| Compound | Space group | System | Method | Remark | Result |
|---|---|---|---|---|---|
| ZrPtGe | Pnma | r2SCAN structure, axes b < a < c | LAK + Boltzmann transport with a constant relaxation time | the same calculation in r2SCAN missed its lab check on Hall coefficients for a constant mean free path; its Fermi surface is small, so slight doping could change this greatly | ordinary R_H at 295 K (H ∥ a, low-field limit, negative if electron-like) -219 ×10⁻¹⁰ m³/C; ordinary Hall coefficient for B ∥ b and ω_cτ ≪ 1 at 295 K (R_H < 0 for electrons) 43.5 ×10⁻¹⁰ m³/C; weak-field ordinary Hall constant at 295 K for a c-axis field (positive if hole-like) 113 ×10⁻¹⁰ m³/C; orientation-averaged normal Hall coefficient at 295 K (low field, negative for n-type conduction) -20.9 ×10⁻¹⁰ m³/C |
| InGaZnO4 in a low-density amorphous state at 4.75 g/cm³ | - | O atom (bonded to 1 In, 1 Ga and 2 Zn at 1.89 to 2.29 Å), quenched structure 7, no defects | r²SCAN | such values missed their lab check; a learned potential made the glass; the sign means little, as η is near 1 | C_Q (e²qQ/h) of ¹⁷O 1.69 MHz; η (EFG) 0.97 |
| Si(111), with one H on each top Si atom | - | etch step (*Si)3SiH + F2(g) → (*Si)2SiHF + *SiF (F2 breaking the Si-Si back bond), 1.15 nm² cell | rev-vdW-DF2//r2SCAN+rVV10 | not checked against measurements | product energy with respect to the separated reactants -6.19 eV |
| amorphous In-Ga-Zn-O (In:Ga:Zn = 2:1:2) | - | Zn atom (bonded to 4 O; 2.49 Å from the defect) at an O vacancy holding two H (charge 0; as two H on metals; the missing O was bonded to 3 In and 1 Ga; nearest metals Ga at 1.9 Å, In at 2.3 Å, In at 2.6 Å, In at 2.6 Å and Ga at 3.3 Å) | LAK on r2SCAN geometries | such values missed their lab check; a learned potential made the glass | ⁶⁷Zn NQCC (C_Q) 29.5 MHz |
| SrZrO3 (perovskite, 8 f.u. cell, 6 Ba in place of Sr) | - | monodomain at 0 K and constant strain, one unstressed quasi-random configuration, SG P21/m, pseudocubic lattice parameters a ≤ b ≤ c | r2SCAN+rVV10 with PBEsol's Born charges and ε∞ | not checked against measurements; its symmetry isn't settled | secant permittivity along a between ±1 MV/cm 48.7; polarization change ΔP along a under an applied field of 1 MV/cm 4.22 μC/cm²; capacitive energy density at an a-axis electric field of 1 MV/cm 2.11 J/cm³ |
| the gas-phase ion-pair formation e⁻ + BFCl2 → BFCl⁺ + Cl⁻ + e⁻ | - | - | PBE0-D3(BJ)//ωB97X-D3(BJ) | not checked against measurements | thermochemical threshold at 0 K 9.55 eV |
| rhombohedral BaTiO3 | R3m | interstitial Cl | r²SCAN | a lower state may be missing; the spin is unsure | unpaired electron number in the q = +4 state 1; unpaired electron number in the q = +3 state 0.0 |
| amorphous SiN:H containing 20 at.% hydrogen (modeled as Si44N62H26) | - | one Ne atom, bottleneck site of one supercell, within a ring formed by 6 Si and 6 N atoms, centred 1.18 Å from the closest atom of the undistorted network, shortest contact Ne···H = 1.85 Å | PBE0-D3(BJ) on r2SCAN+rVV10 geometries | not checked against measurements; the glass is a bond-switching model | permeation activation energy E_P (maximum along the most favorable pathway through the glass, measured from the free gas) 1.94 eV; E_TS − E_min for diffusion (TS: highest point of the easiest path through the glass, min: lowest-energy site) 2.04 eV |
| non-crystalline SiO2 with 4.1 surface OH groups per square nanometer | - | bis(cyclopentadienyl)dihydridomolybdenum adsorbed on a full inhibitor layer of bis(dimethylamino)dimethylsilane (bound by SiMe2(NMe2)2 + H* → SiC4H12N* + C2H7N; 2.1 per nm²), 1.45 nm² slab cell, gas phase at 10 Pa | transition-state theory on HSE06-D3(BJ)//r2SCAN+rVV10 | not checked against measurements; one patch of a glass that a learned potential made; the slab has a lower form; with estimated vibrations | log10 of the equilibrium fractional coverage of the molecular (non-dissociated) precursor state at 250 °C, ignoring its reactions -5.5 |
| unimolecular decomposition of the isolated GeH2(CF3) cation to GeH2 + CF3⁺ | - | - | ωB97M-V//ωB97X-D3(BJ) | not checked against measurements | energy change on dissociation at 0 K 2.64 eV |
| wurtzite GaN, 180° DW, (21-30) wall plane, V_N at the wall | - | IDB* structure, kink-kink separation 2.5 cells, kink-mediated wall motion using the existing kinks, defect charge state q = +3, areal density 1/(87 Å²) on the wall | r2SCAN on r2SCAN+rVV10 geometries | not checked against measurements | E_b of the pristine domain wall (same wall area) 1.135 eV |
| amorphous HfO2 with 6.7 OH per nm² | - | reaction O-H* + HfCp2Cl2 → O-Hf(C5H5)2Cl* + HCl (HfCp2Cl2 = dichlorobis(cyclopentadienyl)hafnium) at a full inhibitor layer of (dimethylamino)trimethylsilane (bound by SiMe3(NMe2) + H* → SiC3H9* + C2H7N; 2.5 per nm²), less one molecule per cell,, 1.19 nm² cell | HSE06-D3(BJ)//r2SCAN+rVV10 | not checked against measurements; one patch of a glass that a learned potential made | overall energy change of reaction from isolated reactants to isolated products -0.14 eV |
| bare NiAl(110) surface | - | C atom (bonded to 3 H and C) of intact adsorbed EtOH, adsorbate coverage of 1.08 per nm² | r2SCAN ΔSCF on r2SCAN+rVV10 geometries | not checked against measurements; the hole is probably overscreened in this small cell | core-level C 1s binding-energy shift (relative to C bonded to 3 H and C in gaseous EtOH, after adding the adsorbate-free surface's work function) -0.30 eV; final-state (screening) part of the C 1s shift (relative to C bonded to 3 H and C in gaseous EtOH, after adding the adsorbate-free surface's work function) -1.83 eV |
| CH3CCC(CH3)O* → CH3CCCCH3* + O* on Al/Rh-terminated RhAl(110) | - | - | optB88-vdW//rev-vdW-DF2 | not checked against measurements | ΔE_rxn (species adsorbed separately) 0.08 eV |
| indium gallium oxide (amorphous, 3 In per 1 Ga) | - | In atom (bonded to 6 O; 3.83 Å from the defect) at an O vacancy holding two H (charge 0; as two H on metals; the missing O was bonded to 2 In and 2 Ga; nearest metals Ga at 2.1 Å, In at 2.1 Å, Ga at 2.2 Å, In at 2.5 Å and Ga at 3.3 Å) | r²SCAN | such values missed their lab check, which had only other elements; a learned potential made the glass | nuclear quadrupole interaction constant C_Q(¹¹⁵In) -44 MHz; η (EFG) 0.21 |
| pristine Ir(111) | - | C atom (in CO; bonded to O, and to Ir of the surface; one of 2 alike) of reacted Cr(CO)6 (split into C4CrO4 (on Ir) and 2 × CO (on Ir)), adsorbate coverage of 0.98 per nm² | RPBE ΔSCF on r2SCAN+rVV10 geometries | its lab check passed, but had no case like this; other products may be lower | Fermi-referenced C 1s XPS binding energy calibrated to a single measured peak 285.96 eV |
| bare Ru(0001) surface | - | reaction Hf(MeCp)2Me(OMe) → C14H19HfO* + H* (by C-H scission; Hf(MeCp)2Me(OMe) = methoxo(methyl)bis(methylcyclopentadienyl)hafnium) at a full inhibitor layer of aniline (bound by aniline → C6H6N* + ½ H2; 1.9 per nm²), less one molecule per cell,, supercell area of 1.57 nm² | r2SCAN+rVV10 | not checked against measurements; an unconfirmed saddle; other bonds change too | transition-state energy referenced to the reactants at infinite separation -1.70 eV; reaction barrier from the adsorbed state 0.05 eV; change in transition-state energy due to the inhibitor (inhibited − uninhibited, most favorable site on each) 0.63 eV |
| amorphous In-Ga-Zn oxide (In:Ga:Zn = 2:1:3) | - | In atom (bonded to 6 O at 2.15 to 2.31 Å), defect-free, quenched sample 1 | r²SCAN | such values missed their lab check, which had only other elements; a learned potential made the glass; the sign means little, as η is near 1 | nuclear quadrupole interaction constant C_Q(¹¹⁵In) -104 MHz; η (EFG) 0.95 |
| abstraction reaction TiCl4 + H → TiCl3 + HCl in the gas phase | - | - | transition-state theory with Eckart tunneling on PBE0-D3(BJ)//ωB97X-D3(BJ) | not checked against measurements | common logarithm of the high-pressure limiting rate coefficient in cm³ molecule⁻¹ s⁻¹ at 100 °C -11.9; common logarithm of the high-pressure limiting rate coefficient in cm³ molecule⁻¹ s⁻¹ at 200 °C -11.5; common logarithm of the high-pressure limiting rate coefficient in cm³ molecule⁻¹ s⁻¹ at 300 °C -11.1; common logarithm of the high-pressure limiting rate coefficient in cm³ molecule⁻¹ s⁻¹ at 400 °C -10.9 |
| gas-phase dissociative ionization e⁻ + Al(tBu) → Al⁺ + tBu + 2 e⁻ | - | - | PBE0-D3(BJ)//ωB97X-D3(BJ) | not checked against measurements | thermochemical threshold at 0 K 8.38 eV |
| Ti-alloyed polar Pca2₁ HfO2 with Ti on 6.25% of cation sites | - | (001) film, equibiaxial strain 0%, one SQS realization, cell contents Hf30Ti2O64 | LDA | not checked against measurements | unit-cell edge length a 5.170 Å; lattice constant b 4.958 Å; c-axis length 4.982 Å |
| formation of CHCHCHCHCH(ad) from an adsorbed Cp ligand on (111)-oriented nickel | - | - | optB88-vdW//rev-vdW-DF2 | not checked against measurements | ΔE_rxn (species adsorbed separately) 0.61 eV |
| YNiIn | P-62m | r2SCAN structure | r2SCAN + SOC | - | ballistic conductance per unit area across the (0001) plane 0.618 ×10¹⁵ S/m²; ballistic conductance per unit area across the (10-10) plane 0.390 ×10¹⁵ S/m²; ballistic conductance per unit area across the (11-20) plane 0.396 ×10¹⁵ S/m²; ballistic conductance per unit area across the (10-11) plane 0.628 ×10¹⁵ S/m² |
| added Cu atom in a-Ta2O5 | - | charge q = +1, E_F − E_VBM = E_g/2, mean of the per-cell minimum-energy sites | PBEsol on r2SCAN geometries | not checked against measurements; a learned potential made the glass | incorporation energy with respect to bulk Cu 0.29 eV; insertion energy relative to an isolated Cu atom -3.78 eV |